With DFT (r2SCAN), we obtain for Ga$_{2}$MgN$_{4}$Si (space group I$\bar{4}$2m) ((001) biaxial strain, ε = -3%) an energy relative to the unstrained cell of 16.19 meV/atom and a mean in-plane stress, positive in tension of -7.992 GPa. Calculations on Br$_{3}$Mg$_{3}$P (space group Pm) with PBEsol+D3(BJ) yield an electron effective mass of 0.27 m_e. With rVV10, we obtain for AlInMg$_{3}$S$_{6}$ (space group R3m) a lowest optical phonon at the zone centre (negative if imaginary) of 30.49 cm⁻¹. With HSE12s+SOC, we obtain for NiAgCu2 (space group P4mm) a density of states within about 0.2 eV of the Fermi level of 0.309 states/eV per atom and a mean Fermi velocity of 7.881 10⁵ m/s. Calculations on RuGa2 (space group I4/mmm) with DFT (r2SCAN) (remark: without LO-TO splitting) yield a highest zone-center phonon of 254 cm-1. With DFT-PBEsol, we obtain for thallium hexafluoroantimonate (TlSbF$_{6}$) (space group C2/m) (remark: doubtful) a lowest optical phonon at the zone centre (negative if imaginary) of 23.42 cm⁻¹. Calculations on K2SrMgP2 (space group P-4m2) with TASK yield an electron effective mass of 0.30 m_e. With DFT (r2SCAN), we obtain for Al$_{2}$As$_{3}$Ga$_{2}$P (space group Cmm2) a bulk modulus of 78 GPa.